1. FeScGaAlN₄ [Cm]: r2SCAN ρ 4.76 g cm⁻³, energy above the convex hull of competing phases 36 meV/atom, energy of cohesion 5.40 eV per atom, DOS at the Fermi level 0.06 per eV per atom
2. Bi₂Ge₂S₅ [P3̄m1]: r2SCAN+rVV10 ρ 5.75 g cm⁻³, energy above the convex hull of competing phases 85 meV/atom, energy of cohesion 3.48 eV per atom
3. CuHg₃AlO₅ (copper mercury aluminum oxide) [P1]: r2SCAN+rVV10 ρ 9.34 g cm⁻³, energy above the convex hull of competing phases 34 meV/atom, energy of cohesion 3.63 eV per atom
4. CuSi₃ (copper silicide) [Pmma]: r2SCAN ρ 3.50 g cm⁻³, energy above the convex hull of competing phases 36 meV/atom, energy of cohesion 4.46 eV per atom, DOS at the Fermi level 0.10 per eV per atom